{"compound": "Cd2Al2Te5", "space_group": "C2", "method": "HSE06+D3", "magnetic moment per atom [μB/atom]": 0.0}
{"compound": "KCu3Rh6O12", "space_group": "P-62m", "method": "r2SCAN", "bulk modulus [GPa]": 76}
{"compound": "MnCdZn14Ge16As24P8", "space_group": "P1", "method": "r2SCAN", "heat of formation [eV atom⁻¹]": -0.2}
{"compound": "Pt2AsP3", "space_group": "P21", "method": "r2SCAN", "cell volume per atom [Å³ per atom]": 16}